Simulation summary

We ran GGA-PBEsol on Ru2FeV (#225) (lattice fixed to that of Ru2FeSn) and found that its elastic Debye temperature is 406.9 K.
When MnCo3 (#123) is calculated with SevenNet-l3i5 (machine-learned potential), the elastic Debye temperature is 529.5 K.
We ran MEAM (force field) on Co (Fm-3m) and found that its elastic Debye temperature is 472.1 K. In the lab, Co (Fm-3m) shows a Debye temperature of 410 K (cubic).
When GeSi2 (#119) is calculated with GGA-PBE, the elastic Debye temperature is 497.6 K.